compound & case & method & remark & result \\
\hline
SiCl3F surface species on an MoSi2(112) slab (tetragonal, Si-terminated) & - & rev-vdW-DF2 & this method missed its lab check & adsorption energy (negative if bound) -0.39 eV; formation energy (against HF(g), SiH4(g), HCl(g) and H2(g)) -4.02 eV \\
F2 on a Ge(100)-(2×1) slab whose dimer atoms each carry one Cl & undissociated, 0.78 molecules/nm² & r2SCAN+rVV10 & not checked against measurements; at best metastable, as a reacted form is lower in r2SCAN+rVV10 & adsorption energy (negative if bound) -0.14 eV \\
cyclo-C(CHCH3)CHCHCHCH adsorption structure on Rh(111) & - & r2SCAN+rVV10//rev-vdW-DF2 & the same calculation in rev-vdW-DF2 missed its lab check; the slab's lower magnetic state isn't used & adsorption energy (negative if bound) -4.16 eV; formation energy (against CH4(g) and H2(g)) 5.18 eV \\
amorphous Si3N4 with 4.3 NH2 and 4.3 NH per nm², with adsorbed SiCl4 & undissociated, 0.86 molecules/nm² & RPA@PBEsol//r2SCAN+rVV10 & not checked against measurements; one small patch, and a learned potential made the glass; the surface is metastable, as it has a lower form; a bond of the surface opens & adsorption energy (negative if bound) -0.66 eV \\
surface-bound PH3 on PtSi (011) in the b < a < c axis setting, Si-terminated & - & optB88-vdW//rev-vdW-DF2 & the same calculation in rev-vdW-DF2 missed its lab check & adsorption energy (negative if bound) -0.75 eV \\
AlMe2Cl adsorbed on amorphous Al2O3 with 7.2 F per nm² & undissociated, 0.90 molecules/nm² & rev-vdW-DF2//r2SCAN+rVV10 & not checked against measurements; one small patch, and a learned potential made the glass; counts from the monomer, though the vapour can be largely dimers; the surface is metastable, as it has a lower form; a bond of the surface opens & adsorption energy (negative if bound) -1.78 eV \\
SiCl4 adsorbed on bare GaAs(110) & coverage 0.74 per nm², intact & RPA+rSE@PBEsol//r2SCAN+rVV10 & not checked against measurements; at best metastable, as a reacted form is lower in r2SCAN+rVV10 & adsorption energy (negative if bound) -0.47 eV \\
B2H6 on the hydroxylated (-111) facet of monoclinic-phase ZrO2 bearing 4.5 bridging OH nm⁻² & undissociated, 0.75 molecules/nm² & ωB97M-V//r2SCAN+rVV10 & not checked against measurements; at best metastable, as a reacted form is lower in r2SCAN+rVV10 & adsorption energy (negative if bound) -0.58 eV \\